According to PET-MAD-S 1.6 (machine-learned potential), La5YSnSiC2 [Immm] (remark: doubtful: the cell and its end members may not have kept one structure) has an excess enthalpy over a mechanical mixture of Fm-3m Y6SnSiC2 and Fm-3m La6SnSiC2 of 9.711 meV per atom.